Computed values

polar orthorhombic (Pca21) ZrO2 with Ti on 12.5% of the cation sites, (001) film with ε_xx = ε_yy = -2% in the film plane, one Zr28Ti4O64 SQS supercell, homogeneous reversal, former spacer layers carrying the polarization afterwards and former polar layers acting as spacers by HSE06 on r²SCAN+rVV10 geometries => computed electronic band gap (at the transition state) 4.7 eV
wurtzite AlN with Mg on 16.7% of the cation sites and Ti on 16.7% of the cation sites, (0001) film at +3% biaxial strain, one quasi-random Al32Mg8Ti8N48 cell, uniform polarization reversal through the layered hexagonal structure by HSE06 on r²SCAN+rVV10 geometries => computed electronic band gap (at the transition state) 1.5 eV
cation-codoped polar orthorhombic HfO2 containing Mg (3.12% of cation sites) and Mo (3.12% of cation sites), fully relaxed, one Hf30MgMoO64 SQS, lowest unconstrained polarization switching pathway found for 32 f.u. by HSE06 on r²SCAN+rVV10 geometries => computed electronic band gap (at the transition state) 3.6 eV
perovskite-phase KTaO3, (110) film at +2% biaxial strain, space group Cmm2 by LDA (remark: not checked against measurements) => computed electronic band gap 2.1 eV
antipolar orthorhombic (Pbca) HfO2 with Nd on 6.25% of the cation sites and compensating vacancies on 1.56% of the O sites, clamped to the polar phase's (111) plane at 0% biaxial strain, in its own lowest orientation, one quasi-random Hf30Nd2O63 cell by LDA (remark: not checked against measurements; 4f levels left out) => computed electronic band gap (counting any defect levels) 3.5 eV
perovskite BaTiO3 with 1 Nb for Ti and 1 N for O in 8 formula units, lowest arrangement found, stress-free, space group Cm by PBEsol (remark: not checked against measurements) => computed electronic band gap 1.8 eV
planar-constrained hexagonal h-GaN with 8.33% of the cations replaced by Ca and 8.33% by Si, Ga40Ca4Si4N48 SQS supercell, one configuration, coherent with wurtzite (0001) at -2% biaxial strain by HSE06 on r²SCAN+rVV10 geometries (remark: this method missed its lab check) => computed electronic band gap (counting any defect levels) 2.4 eV
t-phase Hf0.5Zr0.5O2 (P42/nmc) with 3.12% Zn (cation-site basis) and 1.56% compensating O vacancies (O-site basis), Zr16Hf15ZnO63 SQS supercell, one configuration, matched to the polar phase's (111) plane at +2% biaxial strain, own lowest-energy orientation by HSE06 on r²SCAN+rVV10 geometries (remark: not checked against measurements; the tetragonal cell is distorted, and is tetragonal only on average) => computed electronic band gap (counting any defect levels) 5.7 eV
a bilayer of GaSe-type GaInSe2 (Se-In-Ga-Se from the bottom) on ZrSe2 in AbC AbbA stacking, sites lettered from the bottom, anions in capitals, strained to a common lattice by r²SCAN+rVV10 (remark: not checked against measurements) => computed electronic band gap 1.0 eV
a bilayer of GaSe-type Ga2SSe (Se-Ga-Ga-S from the bottom) on SnS2 in AbC AbbA stacking, sites lettered from the bottom, anions in capitals, strained to a common lattice by HSE06 on r²SCAN+rVV10 geometries (remark: not checked against measurements) => computed electronic band gap 1.4 eV
In-doped Pbcn HfO2 (6.25 cat.% In) with compensating O vacancies on 1.56% of O sites, Hf30In2O63 SQS supercell, one configuration, matched to the polar phase's (001) plane at -2% biaxial strain, own lowest-energy orientation by r²SCAN+rVV10 (remark: not checked against measurements) => computed electronic band gap (counting any defect levels) 3.7 eV
GaN:Gd (33.3 cat%), layered hexagonal structure with the layers fixed flat, Ga32Gd16N48 SQS supercell, one configuration, coherent with wurtzite (0001) at +2% biaxial strain by PBEsol (remark: the same calculation in HSE06 missed its lab check; 4f levels left out) => computed electronic band gap (counting any defect levels) 1.1 eV